crystal & space group & theory & result \\
\hline
orthorhombic C$_{2}$H$_{10}$BGa & P2$_{1}$2$_{1}$2$_{1}$, orthorhombic & r2SCAN+rVV10 shifted to the HSE06 gap & index of refraction along a at a wavelength of 589 nm 1.67; n$_{b}$(589 nm) 1.68; index of refraction along c at a wavelength of 589 nm 1.65 \\
triclinic C$_{2}$H$_{14}$F$_{2}$Fe$_{2}$N$_{2}$O$_{10}$S$_{2}$ & P-1, triclinic & r2SCAN+U+rVV10 shifted to the HSE06 gap & index of refraction at 589 nm for light polarized 7° from the c-axis 1.60; refractive index at 589 nm nearly normal to the bc plane 1.61; refractive index at 589 nm for light polarized at 12° to b 1.62 \\
monoclinic C$_{4}$H$_{10}$N$_{10}$O$_{8}$P$_{2}$Zn$_{3}$ & C2/c, monoclinic & r2SCAN+rVV10 shifted to the HSE06 gap & principal refractive index at 589 nm (49° from a) 1.66; n$_{b}$(589 nm) 1.71; index of refraction at 589 nm for light polarized 25° from the c-axis 1.77 \\
meisserite (Na$_{5}$UO$_{2}$(HSO$_{4}$)(SO$_{4}$)$_{3}$·H$_{2}$O) & - & r2SCAN shifted to the HSE06 gap & principal refractive index at 589 nm (33° from a) 1.60; index of refraction at 589 nm for light polarized 37° from the c-axis 1.61; principal refractive index at 589 nm (59° from a) 1.63 \\